Computed values

Compound & Case & Functional & Result \\
\hline
third transition state in the aqueous cleavage of the Si-N bond of Si(CH3)(OH)2-NHSiH3 (a cluster model of SiCN) by HF2⁻ with NH4⁺ & 3 further explicit waters, etchant at 1 mol/L, its parts already together, associative path; at this point: Si-N breaks & ωB97M-V/SMD//B3LYP-D4 & Si–N(leaving group) Wiberg bond index 0.22; partial charge on the central Si from IAO population analysis 1.83 e; IAO partial charge of the leaving nitrogen atom -0.98 e \\
fourth intermediate in the aqueous cleavage of the Si-N bond of Si(NH2)F2-NHSiH3 (a cluster model of silicon nitride) by water (helped by NH3) & 3 further explicit waters, etchant at 1 mol/L, associative path; at this point: adduct & ωB97M-V/SMD//B3LYP-D4 & Si–N(leaving group) Wiberg bond index 0.60; partial charge on the central Si from IAO population analysis 1.85 e; IAO partial charge of the leaving nitrogen atom -1.15 e \\
the first transition state in the aqueous cleavage of the Si-N bond of Si(NH2)3-NH2 (a cluster model of silicon nitride) by H3PO4 & 4 further explicit waters, etchant at 1 mol/L, associative path; at this point: Si-O forms & ωB97M-V/SMD//B3LYP-D4 & Si–N(leaving group) Wiberg bond index 0.88; partial charge on the central Si from IAO population analysis 1.78 e; IAO partial charge of the leaving nitrogen atom -1.04 e; Si-O Wiberg bond order (forming bond) 0.06 \\
third intermediate in the aqueous cleavage of the Si-N bond of SiF3-N(SiH3)2 (a cluster model of silicon nitride) by F⁻ & 4 further explicit waters, etchant at 1 mol/L, associative path; at this point: adduct & ωB97M-V/SMD//B3LYP-D4 & Si–N(leaving group) Wiberg bond index 0.38; partial charge on the central Si from IAO population analysis 1.95 e; IAO partial charge of the leaving nitrogen atom -1.10 e; Si-O Wiberg bond order (new bond) 0.58 \\